Simulation summary

TiMoC (No. 8) was studied in LAK, where its density of states within about 0.2 eV of the Fermi energy equals 0.418 states/eV per atom.
ordered LiPbP0.5Sb0.5 (No. 160) was studied in DFT-PBEsol, where its density of states within about 0.2 eV of the Fermi energy equals 0.239 states/eV per atom, its c11 equals 33.29 GPa, its c12 equals 24.44 GPa, its c13 equals 25.23 GPa, its c33 equals 37.76 GPa and its c44 equals 0.92 GPa.
Within WC, CaNiRuSi2 (No. 119) is found to have a density of states within about 0.2 eV of the Fermi energy of 0.385 states/eV per atom.
VZn2Al (No. 123) was studied in DFT-PBEsol, where its density of states within about 0.2 eV of the Fermi energy equals 0.339 states/eV per atom, its ⟨vF⟩ equals 4.379 10⁵ m/s, its Hill shear modulus equals 88.20 GPa, its E_VRH equals 216.8 GPa, its c11 equals 233.7 GPa and its c12 equals 82.47 GPa.
Zr2NbIr (No. 40) was studied in DFT-PBEsol, where its density of states within about 0.2 eV of the Fermi energy equals 0.931 states/eV per atom, its Hill shear modulus equals 45.11 GPa, its E_VRH equals 124.7 GPa, its Poisson's ratio from the Hill-averaged bulk and shear moduli equals 0.382, its longitudinal wave velocity of the polycrystalline aggregate equals 4.717 km s⁻¹ and its aggregate shear-wave velocity VS equals 2.059 km s⁻¹.
LaAu5 (P6/mmm) was studied in optB88-vdW, where its density of states within about 0.2 eV of the Fermi energy equals 0.539 states/eV per atom.
Ta2WAl (No. 225) was studied in r2SCAN-L, where its density of states within about 0.2 eV of the Fermi energy equals 1.136 states/eV per atom and its ⟨vF⟩ equals 2.529 10⁵ m/s.
Ag5SnSb (No. 123) was studied in r2SCAN+SOC, where its density of states within about 0.2 eV of the Fermi energy equals 0.284 states/eV per atom.
Within r2SCAN+D3(BJ), TaPd6Al (No. 123) is found to have a density of states within about 0.2 eV of the Fermi energy of 0.137 states/eV per atom.
rock-salt HfC (Fm-3m) was studied in LDA+SOC, where its density of states within about 0.2 eV of the Fermi energy equals 0.140 states/eV per atom.
Within DFT (r2SCAN), Mg2Y2HgAu3 (I4mm) is found to have a density of states within about 0.2 eV of the Fermi energy of 0.473 states/eV per atom.
MgLa2Al (No. 225) was studied in hybrid DFT (HSE06), where its density of states within about 0.2 eV of the Fermi energy equals 0.572 states/eV per atom and its ⟨vF⟩ equals 3.280 10⁵ m/s.
Mg4RhPd (No. 123) was studied in hybrid DFT (HSE06), where its density of states within about 0.2 eV of the Fermi energy equals 0.282 states/eV per atom.
Ba2As (No. 139) (+3% biaxial strain in the (100) plane, other dimensions held) was studied in DFT (r2SCAN), where its density of states within about 0.2 eV of the Fermi energy equals 0.512 states/eV per atom, its strain-induced change in total energy equals 15.39 meV atom⁻¹ and its direction-averaged in-plane stress σip (positive for tension) equals 2.063 GPa.
Mn3HgS3Te (Pmm2) (on the lattice of Mg3HgS3Te) was studied in optB86b-vdW, where its density of states within about 0.2 eV of the Fermi energy equals 0.235 states/eV per atom, its spin polarization P close to the Fermi level equals -38.69 % and its highest spin magnetic moment among all atomic sites equals 4.363 μB.
Within HISS+SOC, NbV2CN2 (No. 38) is found to have a density of states within about 0.2 eV of the Fermi energy of 0.356 states/eV per atom.
Within HSE12s, ordered InP0.5Sb0.5 (No. 12) is found to have a density of states within about 0.2 eV of the Fermi energy of 0.397 states/eV per atom and a ⟨vF⟩ of 8.679 10⁵ m/s.
Within mBEEF, Mo2Ag2Cu (No. 107) (+0.8% uniaxial strain along [001]) is found to have a density of states within about 0.2 eV of the Fermi energy of 0.674 states/eV per atom.
CoCuSn4 (No. 123) was studied in rMS-RPBEl, where its density of states within about 0.2 eV of the Fermi energy equals 0.447 states/eV per atom.
Within AM05, BaNi3Ga2 (No. 191) is found to have a density of states within about 0.2 eV of the Fermi energy of 0.367 states/eV per atom.
MgAgCu (No. 129) was studied in DFT-PBEsol (remark: doubtful: it relaxed to a cell whose proportions differ from the given one's by over 8%), where its density of states within about 0.2 eV of the Fermi energy equals 0.299 states/eV per atom, its Drude plasma energy ħω_p averaged over directions equals 7.802 eV, its bare in-plane plasma frequency ωp,ab equals 7.896 eV, its free-carrier plasma energy in the c direction equals 7.611 eV, its ρ × λ (directional average) equals 9.126 10⁻¹⁶ Ω m² and its basal-plane ρλ equals 8.741 10⁻¹⁶ Ω m².
Within DFT (r2SCAN), LaZn2Al2 (No. 123) (on the lattice of SrZn2Al2) is found to have a density of states within about 0.2 eV of the Fermi energy of 0.268 states/eV per atom, a Drude plasma energy ħω_p averaged over directions of 4.372 eV, a bare in-plane plasma frequency ωp,ab of 4.639 eV, a free-carrier plasma energy in the c direction of 3.781 eV, a ρ × λ (directional average) of 20.16 10⁻¹⁶ Ω m² and a basal-plane ρλ of 17.96 10⁻¹⁶ Ω m².
Y3RhIn2Al3 (No. 189) was studied in optPBE-vdW (remark: doubtful), where its density of states within about 0.2 eV of the Fermi energy equals 0.421 states/eV per atom.
Within rev-vdW-DF2, SrPdSb (P-6m2) (+2% uniaxial strain along [1-100]) is found to have a density of states within about 0.2 eV of the Fermi energy of 0.528 states/eV per atom, a ⟨vF⟩ of 5.608 10⁵ m/s, a strain-induced change in total energy of 2.633 meV atom⁻¹ and a uniaxial tensile stress (negative in compression) of 1.501 GPa.
LaPdMnGe2 (No. 119) was studied in BEEF-vdW, where its density of states within about 0.2 eV of the Fermi energy equals 0.448 states/eV per atom, its spin polarization P close to the Fermi level equals -0.63 % and its highest spin magnetic moment among all atomic sites equals 3.585 μB.
Within hybrid DFT (HSE06), Ti3NbGa2N2 (No. 156) is found to have a density of states within about 0.2 eV of the Fermi energy of 0.351 states/eV per atom.
Ti3BC3 (No. 123) (on the lattice of Sc3BC3) was studied in HISS, where its density of states within about 0.2 eV of the Fermi energy equals 0.210 states/eV per atom.
YNiGe2 (No. 166) was studied in DFT (r2SCAN), where its density of states within about 0.2 eV of the Fermi energy equals 0.294 states/eV per atom, its ⟨vF⟩ equals 6.492 10⁵ m/s, its Drude plasma energy ħω_p averaged over directions equals 4.497 eV, its bare in-plane plasma frequency ωp,ab equals 4.445 eV, its free-carrier plasma energy in the c direction equals 4.598 eV and its ρ × λ (directional average) equals 17.61 10⁻¹⁶ Ω m².
LaAuZn2Sn (No. 107) was studied in SG4, where its density of states within about 0.2 eV of the Fermi energy equals 0.413 states/eV per atom.
CoSn2 (cobalt distannide) (No. 140) was studied in optB88-vdW, where its density of states within about 0.2 eV of the Fermi energy equals 0.517 states/eV per atom.
Within DFT-PBEsol, Ca3Ag2 (No. 164) is found to have a density of states within about 0.2 eV of the Fermi energy of 0.862 states/eV per atom, a Hill shear modulus of 11.45 GPa, an E_VRH of 30.69 GPa, a c11 of 44.87 GPa, a c12 of 26.51 GPa and a c13 of 24.17 GPa.
Within DFT (r2SCAN), AuIn (No. 221) is found to have a density of states within about 0.2 eV of the Fermi energy of 0.397 states/eV per atom and a ⟨vF⟩ of 11.89 10⁵ m/s.